DFT results

Task: estimate the GAM result for GaZn3Ir2Fe4Ru2Ti4 (Fmm2, No. 42) (at 4 GPa) (remark: doubtful).
Answer: D(E) averaged from about 0.4 eV below to about 0.4 eV above EF 0.909 states/eV per atom, spin polarization near the Fermi level -59.23 % and maximum local spin moment 2.457 μB

Task: estimate the LDA result for AlCo4B (I422, No. 97) (spins 120° spiral).
Answer: D(E) averaged from about 0.4 eV below to about 0.4 eV above EF 1.450 states/eV per atom, maximum local spin moment 0.610 μB and E − E(parallel-spin start) 54.72 meV per Co atom